Crystal, Space group, Case, Method, Remark, Result
Hf3Rh2CuGaAl2, "Amm2, No. 38", "(010) face, 12.4 Å thick layer", DFT (LDA), -, density of states N(E) averaged over approximately EF ± 0.2 eV 0.596 states/eV per atom
BaCuBiTe3, "P-1, No. 2", "substitutional Sb impurity at the Bi site (Sb_Bi), substitution level 1/6", r2SCANh, -, calculated width of the largest electronic gap close to EF 1.222 eV; calculated HOMO-LUMO gap 1.222 eV
L12 Fe3Ni, "Pm-3m, No. 221", -, DFT-r2SCAN, -, lattice parameter a 3.597 Å
Zn4HfSn3O12, P-1, -, LAK, doubtful: it includes the strain energy of another functional's geometry, formation energy referenced to the Pnma phases of ZnHfO3 and ZnSnO3 -0.278 meV/atom
Ir4Rh4Ni, "I4/mmm, No. 139", "(110) face, 11.3 Å thick layer", HSE12s, -, workfunction 5.25 eV
β-BiF3, -, "(100) face, 6.5 Å thick layer", DFT-PBEsol, -, electron affinity χ 3.06 eV
Y6SiTe3S2, C2/m, "(010) surface, 12.2 Å film", DFT-HSE06, doubtful: it includes the strain energy of another functional's geometry, E_surf 0.85 J m⁻²
Ba2Sr2Ca3, "P-1, No. 2", -, DFT-PBEsol, -, calculated VBM–CBM gap 0.00 eV
RhPtGe, "F-43m, No. 216", "neutral Pt-on-Rh antisite defect (Pt_Rh), 24-atom simulation cell", DFT (LDA), -, density of states N(E) averaged over approximately EF ± 0.4 eV 0.319 states/eV per atom
CrAsSe, "P213, No. 198", "(001) face, 12.1 Å thick layer", mBEEF, -, calculated VBM–CBM gap 0.54 eV
In3AlAs4, "P3m1, No. 156", "(11-20) face, 4.2 Å thick layer", DFT (LDA), -, ionization potential (IP) 5.53 eV
Ni2ZnSn2Pb2, "Cm, No. 8", -, DFT-HSE06, -, calculated VBM–CBM gap 0.00 eV
Al5N4P, "I-4m2, No. 119", -, DFT-r2SCAN, -, density of states N(E) averaged over approximately EF ± 0.4 eV 0.045 states/eV per atom
LaCrF6, "Fm-3m, No. 225", -, DFT-HSE06, -, calculated width of the largest electronic gap close to EF 5.821 eV; calculated HOMO-LUMO gap 5.821 eV; maximum atom-resolved spin moment 2.575 μ_B
MnAl3, "I4/mmm, No. 139", "substitutional Zn impurity at the Al site (Zn_Al) (site 1 of 2), substitution level 1/27", DFT-HSE06, doubtful: it includes the strain energy of another functional's geometry, energy of substitution 0.29 eV
Y2ZrSb3, "I4/mmm, No. 139", "(001) face, 9.0 Å thick layer", DFT-HSE06, doubtful: it includes the strain energy of another functional's geometry, E_surf 0.58 J m⁻²